Computed values

[r2SCAN meta-GGA] interstitial N at the coincidence interface of Si-terminated CoSi2(111) with Ti(0001), one solute atom per 0.86 nm², matched at 7:12 surface cells, rotated by 10.9°, Ti strained by -2.2% and -2.2% (remark: not checked against measurements; an idealized interface, with no sites tried inside the Ti; the partner has distorted; the host has moments that may be an artifact; the interface was relaxed in a higher electronic state): most negative segregation energy from an interstitial site in bulk CoSi2 (negative if segregation is favoured) = -5.75 eV
[r2SCAN meta-GGA] substitutional Mo on the Pd site in amorphous Pd80Si20, arithmetic mean over sites (remark: not checked against measurements; a learned potential made the glass): energy of substitution with Mo and Pd chemical potentials taken from the bulk elements = 1.43 eV
[LC-ωPBE-D3(BJ)/SMD//B3LYP-D4 with no outer waters] aqueous conversion of [CeF5(H2O)2]⁻ (pentagonal bipyramidal, singlet) to [CeF5]⁻ (trigonal bipyramidal, singlet), atom balance closed with H2O(liq) (remark: not checked against measurements): standard-state Gibbs free energy change (25 °C) = -14.9 kJ/mol
[ωB97M-V//ωB97X-D3(BJ)] the gas-phase dissociative electron attachment e⁻ + AlF2(NH2) → AlF(NH2)⁻ + F (remark: not checked against measurements): thermochemical onset at 0 K = 5.29 eV
[r2SCAN meta-GGA] a-InGaZnO4, Ga atom (bonded to 4 O; 3.42 Å from the defect) at an O vacancy holding two H (charge 0; as two H on metals; the missing O was bonded to 2 In, 1 Ga and 1 Zn; nearest metals In at 2.1 Å, Zn at 2.2 Å, Ga at 2.3 Å, In at 2.6 Å and Zn at 3.0 Å) (remark: such values missed their lab check; a learned potential made the glass): quadrupole interaction constant C_Q of the ⁷¹Ga nucleus = 26.1 MHz, η (EFG) = 0.87
[RPBE on rescaled r2SCAN geometries] TiAl (titanium aluminide) [P4/mmm, tetragonal], unsupported 0.42-nm-thick nanosheet with (110) faces, made, slab of 3 atomic layers with two Al-terminated surfaces, Miller indices based on the 4-atom cell (remark: this method missed its lab check on elements' work functions): Φ = 4.27 eV
[binary-encounter-Bethe (BEB) theory on Hartree-Fock orbitals with an ωB97M-V threshold] gaseous RuFCl, name: chlorofluororuthenium (remark: not checked against measurements; Hartree-Fock's electronic state may differ from DFT's): total electron-impact ionization cross section at 12 eV = 0.0719 Å², total electron-impact ionization cross section at 15 eV = 0.845 Å², total electron-impact ionization cross section at 20 eV = 2.62 Å², total electron-impact ionization cross section at 30 eV = 5.25 Å², total electron-impact ionization cross section at 50 eV = 7.55 Å², total electron-impact ionization cross section at 70 eV = 8.20 Å²
[r2SCAN+rVV10] wurtzite-type GaN with dysprosium substituted on 4.17% of the cation sites, cell and ions relaxed to zero stress, one Ga46Dy2N48 SQS cell, single ferroelectric domain: clamped-ion e33 = -0.88 C m⁻², e33 (internal-strain contribution) = 1.76 C m⁻², clamped-ion elastic stiffness C33 = 445 GPa
[optB88-vdW//rev-vdW-DF2] the reaction Ta(NH)Br4* → TaNBr4* + H* on N-terminated ε-TaN(10-11) (remark: the same calculation in rev-vdW-DF2 missed its lab check): forward activation barrier from the adsorbed reactant = 1.01 eV
[B3LYP-D4/C-PCM] the second intermediate in the aqueous cleavage of the Si-O bond of Si(OH)3-OB(OH)2 (a cluster model of borosilicate glass) by water, 3 further explicit waters, in pure water, associative path; at this point: adduct: Si–O distance to the leaving group = 1.757 angstrom
[optB88-vdW//rev-vdW-DF2] reaction TiCl4* + SiH3* → TiCl3* + SiH3Cl* on Si-terminated TiSi(210) (axes b < c < a) (remark: this method puts whole depositions too far uphill): reaction energy for separately adsorbed reactants and products = 0.11 eV
[optB88-vdW//rev-vdW-DF2] NH2NH adsorbed on Mo(110) precovered with 8.9 Cl per nm², 1.12 nm² cell (remark: the same calculation in rev-vdW-DF2 missed its lab check on clean surfaces; the layer rearranges into a higher form than its reference, and a lower one may exist): E_f (vs. NH3(g), H2(g)) = 1.15 eV, change in E_ads with respect to the pristine surface (positive = less strongly bound) = 1.55 eV
[transition-state theory on HSE06-D3(BJ)//r2SCAN+rVV10 with a ωB97M-V cluster correction] H-covered Si(110) surface, apart from the reacting sites, reaction Cl* + H* → HCl(g) (recombinative desorption) at two bonded surface atoms (Si-Cl and Si-H), 1.25 nm² simulation cell (remark: r2SCAN+rVV10 missed its lab check on barriers; the products lie above the transition state): log10 k (k in s⁻¹) at 400 °C = -7.3, log10 k (k in s⁻¹) at 600 °C = -2.5, log10 k (k in s⁻¹) at 800 °C = 0.6, log10 k (k in s⁻¹) at 1000 °C = 2.7
[r2SCAN ΔSCF on r2SCAN+rVV10 geometries] (101) face of alpha-cristobalite SiO2 carrying 4.9 hydroxyls per square nanometre as single silanols, C atom (in C5H9N2, which has no bond to the surface; bonded to H, C and N; one of 2 alike) of reacted 1,3-dimethylimidazol-2-ylidene (turned into C5H9N2 (with H from the slab, with no bond to the surface)), adsorbate coverage of 0.61 per nm² (remark: not checked against measurements; other products may be lower): core-level C 1s binding-energy shift (relative to C bonded to H, C and N in gaseous IMe) = 1.30 eV, initial-state part of the C 1s shift (relative to C bonded to H, C and N in gaseous IMe) = 1.89 eV, final-state (screening) part of the C 1s shift (relative to C bonded to H, C and N in gaseous IMe) = -0.59 eV
[TASK on r2SCAN geometries] β-Ga2O3 (space group C2/m) doped with 9.5×10²⁰ cm⁻³ Hf substituting for 2.5% of the Ga, periodic supercell, dopant charge state q = 0, site next to 6 O, undoped r2SCAN cell parameters, SOC not included (remark: not checked against measurements): E_F − E_CBM = 0.954 eV
[DD-RSH-CAM] tetragonal zirconia, Si_i: distance between Si and its nearest neighbor O in the +4 charge state = 1.62 angstrom
[r2SCAN meta-GGA] Ti vacancy in a stack of amorphous SiO2 between TiN(001) electrodes with 1.7 more O per nm², at interface 1 in the electrode's terminating plane, bound to 5 N, defect density 8.6×10¹³ per cm² (remark: one site in one model; only its sign was checked against measurements): electron barrier shift (positive for an increase in effective work function) = 0.09 eV
[r2SCAN+rVV10] clean (010)-oriented NiSi surface (Pnma convention, b shorter than a and c), Al atom (in C2H6Al; bonded to H and 2 C, and to 2 Ni of the surface) of reacted AlMe3 (split into C2H6Al (on Ni and Si) and CH3 (on Si)), adsorbate coverage of 0.89 per nm² (remark: the thin slab distorts; the surface is metastable, as it has a lower form; other products may be lower): Al–H bond length = 1.79 angstrom, min. Al-C bond distance = 1.95 angstrom, length of the longest aluminum–carbon bond = 2.00 angstrom, minimum adsorbate–substrate bond length d(Al–Ni) = 2.48 angstrom, maximum bond length r_max(Al–Ni_surf) = 2.55 angstrom, height relative to the topmost heavy atom of the surface before adsorption = 2.1 angstrom
[LAK on r2SCAN geometries] β-Ga2O3 (space group C2/m) doped with 9.5×10²⁰ cm⁻³ Ti substituting for 2.5% of the Ga, periodic supercell, dopant charge state q = 0, site next to 6 O, undoped r2SCAN cell parameters, SOC not included (remark: not checked against measurements; dopant states pin the Fermi level, so the carrier count is an estimate): doping-induced valence band edge shift (aligned at the host cores) = -0.013 eV, Bloch character retained by the valence band edge = 99 %, percentage contribution of titanium to the valence band maximum (VBM) = 0.1 %, minority-spin VBM minus majority-spin VBM = -0.001 eV, CBM shift upon doping, with host-core alignment = 0.068 eV, unfolded spectral weight of the conduction band minimum = 85 %
[r2SCAN+rVV10 on rescaled rev-vdW-DF2 geometries] Hf in place of one Si atom 0.6 Å below the Co/Si-terminated CoSi(100) surface (remark: the same calculation in rev-vdW-DF2 missed its lab check on pure metals; the slab may have a lower magnetic state; the clean slab may be magnetic): Hf-for-Si substitution energy vs. solid hafnium and silicon = 0.32 eV
[r2SCAN ΔSCF on r2SCAN+rVV10 geometries] pristine α-Al2O3(0001), Si atom (in I3Si; bonded to 3 I, and to O of the surface) of reacted SiI4 (split into I3Si (on Al and O) and I (on Al)), adsorbate coverage of 0.73 per nm² (remark: not checked against measurements; other products may be lower): Si 2p3/2 BE shift from Si with 4 bonded I neighbors in SiI4 vapor = -0.95 eV, initial-state contribution to the silicon 2p3/2 chemical shift from silicon with 4 bonded iodine neighbours in SiI4 vapour = -0.39 eV, Si 2p3/2 BE shift due to final-state effects, referenced to Si with 4 bonded I neighbors in SiI4 vapor = -0.56 eV
[r2SCAN on HSE06 geometries] bixbyite indium oxide, F_i-F_i pair, q = -1, S = 1/2, approximately C1 symmetry: net unpaired spin on all fluorine atoms combined = 0.07 electrons, net unpaired spin on all indium atoms combined = -0.02 electrons, net unpaired spin on all oxygen atoms combined = 0.95 electrons
[CCSD(T)//ωB97X-D3(BJ)] the gas-phase dissociative electron attachment e⁻ + TeHPh → TeH⁻ + Ph (remark: not checked against measurements): thermochemical onset at 0 K = 0.68 eV
[a collision-limit estimate on ωB97M-V//PBE0-D3(BJ)] gas-phase reaction MnCp(vtms)(CO)2 → MnCp(CO)2 + SiMe3(vinyl), vtms: vinyltrimethylsilane (remark: not checked against measurements; unsure, as CCSD(T) disagrees; a ground state's spin is unsure): upper bound on log10(k∞/s⁻¹) at 200 °C = 8.4, upper bound on log10(k∞/s⁻¹) at 300 °C = 10.6, upper bound on log10(k∞/s⁻¹) at 400 °C = 12.2